TlRe3Te4Cl2 (P-1) by r2SCAN+rVV10 → mean atomic volume 27 Å^3/atom
NaErO2 (C2/c, #15) by PBE (remark: 4f moments left out) → net magnetization 0.0 μ_B/atom
germanium oxide (Cmmm, #65) by an optimally tuned hybrid (PBE-based) → optimally tuned α_SR 31.8 %, spread Ω of the Wannier function used in the optimal tuning 0.82 Å²
Ti2FeSi2 (C2/m, #12) by r2SCAN → net magnetization 0.0 μ_B/atom